DFT results

According to PET-OMAD-S (machine-learned potential), TiNbSi4 [Amm2, No. 38] has an incompressibility of 144 GPa. According to GGA-PBE, Ca2SeSO6 [Pmn21] (+3.6% biaxial strain in the (001) plane, other dimensions held) has a calculated energy band gap of 4.15 eV. According to GGA-PBE, LaScGa2O6 [P4/mmm] (on the lattice of LaYGa2O6) has an average nearest-neighbor distance ⟨dNN⟩ of 2.083 Å and a mean bond length between the Sc site and its 12 nearest neighbours of 2.703 Å. At the GGA-PBE level, La2FeAlO6 [C2/m, No. 12] shows a mean atomic volume of 11.9 Å^3/atom.